Simulation summary

| Compound | Space group | System | Method | Result | measured |
|---|---|---|---|---|---|
| LiMg6Ga2AlTe9 | P2/c | - | r²SCAN+rVV10 | bulk modulus B 38 GPa | - |
| SrLa2C6 | P21 | - | DFT-r2SCAN | lattice contribution to the thermal conductivity along a at room temperature (Boltzmann transport, r2SCAN functional) 3.32 W/(m·K); lattice thermal conductivity along the b axis at room temperature (BTE, r2SCAN) 2.77 W/(m·K); phonon thermal conductivity along the c axis at room temperature from r2SCAN Boltzmann transport calculations 3.00 W/(m·K); phonon MFP at 50% of cumulative κL at room temperature from the Boltzmann transport equation with r2SCAN 30.8 nm; average lattice thermal conductivity κL at room temperature without isotope scattering (Boltzmann transport equation, r2SCAN) 3.02 W/(m·K); four-phonon scattering rate of heat-carrying phonons normalized to their total rate at room temperature (Boltzmann equation, r2SCAN functional) 9.2 % | - |
| K5CuO2(O2) | Cc | - | r²SCAN+U | volume 19.4 Å³/atom | - |
| Mg3Sb2 | P2/m | - | DFT-HSE06 | computed band gap 0.86 eV | Mg3Sb2 (α, P-3m1): band gap = 0.82 eV (298 K) |
| CsCuO2 | Cmcm | - | r²SCAN+U | computed smallest direct gap 1.80 eV; computed band-gap energy (incl. SOC) 1.55 eV | - |
| MgBeMn2Al4Mo3O16 | P3m1 | - | DFT-HSE06 | computed band gap 1.77 eV | - |
| Si3B4O12 | C2 | - | r²SCAN+rVV10 | pressure derivative of the average refractive index (dn/dP) 14.98 10⁻³ per GPa; largest stress-optical coefficient 6.10 per TPa; maximum acousto-optical figure of merit n⁶p²/(ρv³) for longitudinal sound waves 9.84 10⁻¹⁵ s³/kg; maximum Brillouin figure of merit n⁷p²/(ρv) 171.7 10⁻⁹ m² s/kg | - |
| Zn3BeAl8O16 | P63mc | - | an optimally tuned hybrid (PBE-based) | tuned percentage of short-range HF exchange 35.3 %; quadratic spread of the Wannier function used to tune the functional 0.84 Å² | - |
| OsAl2 | I4/mmm | - | DFT-r2SCAN | net magnetization 0.00 μB/atom | - |
| L11 CoPt | R-3m | compare: mixture | PBEsol against the same mixture relaxed again | energy above the competing phase assemblage at the GGA-PBEsol level 74 meV/atom | - |
| Cd2Zn3InGa4As5S5 | Pmm2 | - | DFT-r2SCAN | modulus of rigidity (G) 34 GPa; elastic modulus 87 GPa | - |
| NiCo2Te4 | Fd-3m | - | DFT-r2SCAN | computed band gap 0.00 eV | - |